Simulation summary

[DFT-PBEsol] clean Si(111)-2×2 with adatoms, band of the antisymmetric B-H stretch of BH2 bonded to Si (one mode per cell) at the reacting site after the step BH3(g) → BH2* + H* (at an adatom and the nearest rest atom (bare Si and bare Si)), 1.5 nm² surface cell (remark: not checked against measurements; the product may have lower forms; rough, from few k-points): sum of the two in-plane components of the infrared intensity per cell = 260 km/mol